Q: What does r2SCAN+D4 give for a neutral Al-on-As antisite (site 3 of 5) in In2Al3As5 [Cm] (30-atom cell) (remark: doubtful: the moment doesn't fit the electron count, so bands are partly filled on this k-mesh)?
A: The net spin moment of the cell is 0.900 μB and the largest spin moment on one atom is 0.163 μB.

Task: estimate the r2SCAN result for a neutral Na vacancy (site 2 of 3) in Na5NpO6 [C2/m] (36-atom cell).
Answer: net spin moment of the cell 1 μB and largest spin moment on one atom 0.098 μB

Task: estimate the r2SCAN+D3(BJ) result for a Cl-on-O substitution (Cl_O) (site 3 of 6) in Ca7CuPt2O12 [C2] (1/24 substitution).
Answer: net spin moment of the cell 1 μB and largest spin moment on one atom 0.624 μB

Task: estimate the AM05 result for an As-on-Mo substitution (As_Mo) (site 2 of 2) in Zn3Mo2O9 [P2_1/m] (1/4 substitution).
Answer: net spin moment of the cell 0.924 μB and largest spin moment on one atom 0.139 μB